Ru(EtCp)2 adsorbed on Ru(0001) by rev-vdW-DF2 => minimum bond length from adsorbed-species carbon to surface ruthenium 2.36 Å, minimum bond length from adsorbed-species hydrogen to surface ruthenium 1.98 Å, longest C–C bond in the adsorbed species 1.53 Å, largest Ru-C bond length inside the adsorbate 2.23 Å, adsorbate C–H bond length 1.14 Å